Computed values

crystal, theory, interface energy [J/m²]
interface between Nb₃Sn and CdSe (10-10), DFT-r2SCAN, 0.68
interface between V₂C and AlGaAs₂ (001), DFT-r2SCAN, 1.64